Computed values

Q: What does r2SCAN give for orthorhombic Sr2AgF6 (Cmce)?
A: The C44 is 31.4 GPa, the C55 is 29.3 GPa and the C66 is 29.2 GPa.

Task: estimate the r2SCAN result for hexagonal Mg2Ga (P-62m).
Answer: C11 97.0 GPa, C12 31.0 GPa, C13 40.2 GPa, C33 56.0 GPa and C44 28.1 GPa

Task: estimate the r2SCAN result for tetragonal NbNiCuZn (P4mm).
Answer: C11 234 GPa, C12 118 GPa, C13 153 GPa, C33 193 GPa, C44 115 GPa and C66 53.4 GPa

Q: What does r2SCAN give for tetragonal K3Mg2H7 (I4/mmm)?
A: The C11 is 58.9 GPa, the C12 is 15.9 GPa, the C13 is 13.9 GPa, the C33 is 51.4 GPa, the C44 is 19.8 GPa and the C66 is 34.8 GPa.

Q: What does r2SCAN+U give for monoclinic Ca2TiTaO6 (C2/m)?
A: The C44 is 74.5 GPa, the C55 is 112 GPa, the C66 is 60.3 GPa, the C15 is 20.7 GPa, the C25 is -27.2 GPa and the C35 is -9.3 GPa.

Task: estimate the r2SCAN+U result for monoclinic Ca2GaMoO6 (P2_1/c).
Answer: C46 -8.5 GPa

Q: What does r2SCAN give for ScMnCoB2 (I-4m2)?
A: The C11 is 270 GPa, the C12 is 217 GPa, the C13 is 95.6 GPa, the C33 is 303 GPa, the C44 is 149 GPa and the C66 is 187 GPa.

Task: estimate the r2SCAN result for orthorhombic TaVO5 (Pnma).
Answer: C44 66.4 GPa, C55 46.5 GPa and C66 36.3 GPa

Q: What does r2SCAN give for orthorhombic La6Mg5Ga (Cmmm)?
A: The C11 is 76.3 GPa, the C12 is 4.6 GPa, the C13 is 30.1 GPa, the C22 is 74.9 GPa, the C23 is 30.3 GPa and the C33 is 47.9 GPa.

Task: estimate the r2SCAN result for rhombohedral LaMgAu4In2 (R-3m).
Answer: C11 143 GPa, C12 73.8 GPa, C13 65.6 GPa, C33 87.0 GPa, C44 27.1 GPa and C14 -14.6 GPa

Q: What does r2SCAN+U give for monoclinic NiAu2GaO6 (C2/c)?
A: The C44 is 38.5 GPa, the C55 is 72.0 GPa, the C66 is 105 GPa, the C15 is 85.5 GPa, the C25 is 13.4 GPa and the C35 is 10.2 GPa.

Task: estimate the r2SCAN+rVV10 result for triclinic C18H8N4Se2Te2 (P-1).
Answer: C44 11.5 GPa, C55 9.8 GPa, C66 5.7 GPa, C14 1.1 GPa, C15 1.5 GPa and C16 0.2 GPa